Simulation summary

InGaZnO4 in the amorphous phase, O atom (bonded to 3 Ga and 1 Zn; 2.77 Å from the defect) at an O vacancy (charge 0; the missing O was bonded to 1 In, 2 Ga and 1 Zn; nearest metals In at 1.6 Å, Zn at 2.0 Å, Ga at 2.3 Å, Ga at 2.5 Å and Ga at 2.8 Å)
functional: LAK on r2SCAN geometries
remark: such values missed their lab check; a learned potential made the glass
NQCC C_Q for ¹⁷O: -3.06 MHz

amorphous TiO2 with 4.1 OH per nm², reaction BuSH → SBu* + H* (by S-H scission; BuSH = butanethiol), 1.46 nm² cell
functional: optB88-vdW//r2SCAN+rVV10
remark: not checked against measurements; one patch of a glass that a learned potential made; the product is barely a minimum
reaction energy from the separated reactants to the adsorbed products: -0.82 eV

gas-phase reaction Rh(EtCp)(chd) → Rh(chd) + EtCp, chd: 1,3-cyclohexadiene
functional: RPBE//PBE0-D3(BJ)
remark: not checked against measurements; a structure keeps a stray imaginary mode
reaction enthalpy at 298 K: 358.4 kJ/mol

amorphous In-Ga-Zn-O (In:Ga:Zn = 2:1:1), O atom (bonded to 2 In and 2 Zn; 3.21 Å from the defect) at interstitial H (charge +1; as a hydroxyl; nearest metals Ga at 2.4 Å, In at 2.5 Å, Zn at 2.6 Å, In at 2.6 Å and Zn at 3.0 Å)
functional: HSE06 on r2SCAN geometries
remark: such values missed their lab check; a learned potential made the glass
NQCC C_Q for ¹⁷O: -1.12 MHz

SiF* + H* → HF* + Si* on the Si-terminated IrSi(011) surface (b < a < c)
functional: optB88-vdW//rev-vdW-DF2
remark: not checked against measurements
reaction energy E_rxn, non-interacting separate adsorbates: 1.46 eV

baddeleyite (ZrO2), Zr-site Ru, spin magnetic moments of 1 and 0 μB in charge states -3 and -4, respectively, metastable in charge state -3
functional: HISS
remark: one charge is never the lowest (negative U); a lower electronic state was found; the host also self-traps holes; such values missed their lab check
classical (Franck-Condon) emission energy for radiative hole capture at charge -4: 3.70 eV

β-Si3N4, Si-site Al adjacent to Si-site C, charge -1, Cs symmetry, local vibrational mode: the 2nd highest of 2, in a phonon gap
functional: r²SCAN
normalized kinetic energy distribution (KED) weight in the mode for a neighboring N atom 1.45 Å away from the defect's C: 0.17
normalized kinetic energy distribution (KED) weight in the mode for a neighboring N atom 1.58 Å away from the defect's C: 0.17
fraction of the mode's kinetic energy localized on the defect's C atom: 0.16
squared amplitude of the normalized mass-weighted eigenvector on a Si atom close to the defect: 0.13
KE(N)/KE(mode) for N at 1.56 Å from defect C (higher ratio of 2 such atoms): 0.04
fraction of the mode's kinetic energy on an N atom 1.56 Å from the defect's C (smaller fraction of 2 such atoms): 0.04

alpha-quartz SiO2 (P3221), Ir on Si's site, with the pure elements as reservoirs
functional: HSE
remark: a hybrid suits this metal reservoir poorly; not checked against measurements
defect formation energy at mid-gap: 10.31 eV
favored charge state for the Fermi level at the gap center: 0.00 e
energy of formation for net charge +2 with the electron chemical potential at the VBM: 7.79 eV
energy of formation for net charge +1 with the electron chemical potential at the VBM: 7.91 eV
energy of formation for net charge 0 with the electron chemical potential at the VBM: 10.31 eV
energy of formation for net charge -1 with the electron chemical potential at the VBM: 14.62 eV